{"compound": "hexagonal LaB4C4", "space_group": "P-6m2", "system": "(0001) plane strained biaxially by +1.2%", "method": "AM05", "density of states within about 0.2 eV of the Fermi level [states/eV per atom]": 0.424}
{"compound": "tetragonal Cu6CaAs2", "space_group": "P4/mmm", "system": "[110], [001] shear strain component = +1.12%", "method": "GGA-PBEsol", "density of states within about 0.2 eV of the Fermi level [states/eV per atom]": 0.314, "energy relative to the unstrained cell [meV/atom]": 0.211, "shear stress [GPa]": 0.389}
{"compound": "cubic InPtLi2", "space_group": "F-43m", "method": "WC", "density of states within about 0.2 eV of the Fermi level [states/eV per atom]": 0.353, "mean Fermi velocity [10⁵ m/s]": 8.777}
{"compound": "monoclinic AlCu4Co2", "space_group": "C2/m", "system": "(001) plane strained biaxially by -3%", "method": "GGA-PBEsol", "density of states within about 0.2 eV of the Fermi level [states/eV per atom]": 0.671, "largest spin moment on one atom [μB]": 0.001, "mean in-plane stress, positive in tension [GPa]": -7.790}
{"compound": "orthorhombic Pd2SrAsP3", "space_group": "Imm2", "method": "LDA", "density of states within about 0.2 eV of the Fermi level [states/eV per atom]": 0.192}
{"compound": "hexagonal Sn4Pd2Sc3", "space_group": "P-6", "method": "r²SCAN", "density of states within about 0.2 eV of the Fermi level [states/eV per atom]": 0.662, "elastic constant C11 [GPa]": 85.08, "elastic constant C12 [GPa]": 135.7, "elastic constant C13 [GPa]": 66.22, "elastic constant C33 [GPa]": 122.2, "elastic constant C44 [GPa]": 29.07}
{"compound": "HfTe2", "space_group": "P63mc", "method": "HSEsol", "density of states within about 0.2 eV of the Fermi level [states/eV per atom]": 0.129}
{"compound": "trigonal In2AlN2P", "space_group": "P3m1", "method": "GGA-PBEsol", "density of states within about 0.2 eV of the Fermi level [states/eV per atom]": 0.130}
{"compound": "orthorhombic PuSi", "space_group": "Pnma", "method": "GGA-PBEsol", "density of states within about 0.2 eV of the Fermi level [states/eV per atom]": 3.241, "spin polarisation near the Fermi level [%]": 85.36, "largest spin moment on one atom [μB]": 4.932}
{"compound": "rhombohedral Ge4Si3C", "space_group": "R3m", "system": "(11-20) plane strained biaxially by +3%", "method": "v2-sregTM", "density of states within about 0.2 eV of the Fermi level [states/eV per atom]": 0.061}
{"compound": "Ti2CoNiSi2", "space_group": "R3m", "method": "TM", "remark": "doubtful: the average over energy may be far from the value at the Fermi level itself, and can even change the other way", "density of states within about 0.2 eV of the Fermi level [states/eV per atom]": 0.664}
{"compound": "AlV2C MAX phase", "system": "(11-20) plane strained biaxially by -1.6%", "method": "LDA", "density of states within about 0.2 eV of the Fermi level [states/eV per atom]": 0.544}
{"compound": "monoclinic Al4CuRu", "space_group": "C2/m", "system": "uniaxial strain ∥ [100]: +3%, transverse dimensions constant", "method": "MS-B86bl", "density of states within about 0.2 eV of the Fermi level [states/eV per atom]": 0.235}
{"compound": "monoclinic PdTa2S6", "space_group": "C2/m", "method": "r²SCAN", "density of states within about 0.2 eV of the Fermi level [states/eV per atom]": 0.090}
{"compound": "trigonal Sn2Ni2LaMg", "space_group": "P-3m1", "method": "LAK", "density of states within about 0.2 eV of the Fermi level [states/eV per atom]": 0.590}
{"compound": "cubic InAs", "space_group": "Fm-3m", "system": "keeping the InSb lattice", "method": "LDA", "density of states within about 0.2 eV of the Fermi level [states/eV per atom]": 0.725, "mean Fermi velocity [10⁵ m/s]": 7.689}
{"compound": "MoOs3", "space_group": "Pmmn", "method": "SG4", "density of states within about 0.2 eV of the Fermi level [states/eV per atom]": 0.780}
{"compound": "orthorhombic FeTi5", "space_group": "Cmmm", "method": "HSE", "density of states within about 0.2 eV of the Fermi level [states/eV per atom]": 0.655}
{"compound": "cubic Ti3Fe4Si", "space_group": "Im-3m", "system": "P = 10 GPa", "method": "r²SCAN", "density of states within about 0.2 eV of the Fermi level [states/eV per atom]": 0.104}
{"compound": "MgIn2P2", "space_group": "P63/mmc", "method": "WC", "density of states within about 0.2 eV of the Fermi level [states/eV per atom]": 0.063}
{"compound": "monoclinic Ga2Mn2Sc2C", "space_group": "C2/m", "system": "P = 5 GPa", "method": "r²SCAN", "density of states within about 0.2 eV of the Fermi level [states/eV per atom]": 0.454}
{"compound": "trigonal Pd3Pt2Si4", "space_group": "P3m1", "system": "P = 5 GPa", "method": "PBEsol+SOC", "density of states within about 0.2 eV of the Fermi level [states/eV per atom]": 0.379}
{"compound": "AgInTe2", "space_group": "P3m1", "system": "+0.8% biaxial strain in the (0001) plane", "method": "GGA-PBEsol", "density of states within about 0.2 eV of the Fermi level [states/eV per atom]": 0.172, "mean Fermi velocity [10⁵ m/s]": 2.881, "energy relative to the unstrained cell [meV/atom]": 1.058, "mean in-plane stress, positive in tension [GPa]": 0.627}
{"compound": "hexagonal GaHgSSe", "space_group": "P63mc", "system": "keeping the InGaSSe lattice", "method": "vdW-DF-cx", "density of states within about 0.2 eV of the Fermi level [states/eV per atom]": 0.608}